According to SevenNet-l3i5 (machine-learned potential), Pb2K2CS (space group P3m1, No. 156) has a bulk modulus B0 of 18 GPa.